Simulation summary

r²SCAN-D4/SMD//B3LYP-D4 with 12 explicit outer waters run on aqueous equilibrium [La(H2O)9]³⁺ ⇌ [La(OH)(H2O)7]²⁺ + H2O + H⁺ (remark: the same calculation in ωB97M-V/SMD missed its lab check; the method's mean absolute error on like measurements is 2.6 log units) finished: −log₁₀ Ka (T = 25 °C) = 7.0